Computed values

formula & space group & system & measured & functional & remark & theoretical band gap [eV] \\
\hline
AlGa$_{2}$InS$_{6}$ & R3 & +3% uniaxial strain along [11-20] & - & GW (G₀W₀@PBEsol) & - & 1.82 \\
CGe$_{2}$Si & P$\bar{6}$m2 & at 1 GPa & - & HSEsol & - & 0.00 \\
titanium dioxide & P6$_{2}$22 & - & TiO2 (TiO2(B)): band gap 3.0 eV (n-type) & GGA-PBE & - & 3.28 \\
Ga7As2Sb5 & R3m & - & - & GGA-PBE & - & 0.00 \\
Al$_{2}$TaTi & P3m1 & -2.4% biaxial strain in the (0001) plane & - & GGA-PBE & - & 0.00 \\
InGaPAs & Pm & - & - & GGA-PBEsol & - & 0.34 \\
magnesium metasilicate & R32 & - & MgSiO3 (enstatite, Pbca): band gap 8.8 eV (300 K, normal-incidence specular reflectance) & HSE06@PBE & - & 6.82 \\
CdF2 & P6222 & - & CdF2 (Fm-3m): band gap 8.0 eV (approximate value) & GLLB-SC & - & 7.63 \\
Cd2AsCl & R3m & +2.4% biaxial strain in the (0001) plane & - & PBE0 & - & 0.36 \\
orthorhombic perovskite calcium hafnate & - & - & - & HSE06@PBE & - & 6.47 \\
Si7C & P3m1 & +0.8% uniaxial strain along [11-20] & - & r²SCAN & - & 0.00 \\
yttrium scandate & R3c & - & YScO3 (amorphous): band gap 6.0 eV (film) & SCAN & - & 5.10 \\
CuSbSn$_{8}$ & C222 & - & - & GGA-PBE & - & 0.00 \\
ordered Mg$_{0.5}$Zn$_{0.5}$O & P3m1 & +1.6% uniaxial strain along [0001], other dimensions held & Mg0.5Zn0.5O (alloy): band gap 4.5 eV (film, metastable solid solution) & r2SCAN+rVV10 & - & 2.10 \\
Ge$_{6}$Ta$_{3}$V$_{7}$ & P$\bar{6}$2m & +1.5% biaxial strain in the (10-10) plane & - & GGA-PBE & - & 0.00 \\
vacancy-ordered double perovskite rubidium hexabromostannate & - & on the lattice of Cs2SnBr6 & - & GGA-PBEsol & - & 1.26 \\
BaCdFeH$_{6}$ & F$\bar{4}$3m & - & - & HSE & - & 2.86 \\
Cr$_{3}$N$_{4}$Zr & Cmmm & - & - & GGA-PBE & not the ground state & 0.00 \\
zinc-blende indium antimonide & F$\bar{4}$3m & +1.6% uniaxial strain along [111] & unstrained InSb (cubic, F-43m): band gap 0.18 eV (300 K) & RPBE & - & 0.00 \\
Al$_{4}$C$_{5}$HfZr & R3m & +2.4% biaxial strain in the (0001) plane & - & RPBE & - & 0.00 \\
Bi2AsPO8 & C2 & on the lattice of Au2AsPO8 & - & PBE0@PBE & - & 5.64 \\
Cd$_{4}$MnSe$_{5}$ & R3m & at 2 GPa & - & revPBE & - & 0.26 \\
Br$_{6}$NiSn & R3 & - & - & r2SCAN0 & - & 3.73 \\
Al$_{3}$GaN$_{6}$Sc$_{2}$ & Cm & +1% uniaxial strain along [100] & - & SCAN & - & 2.02 \\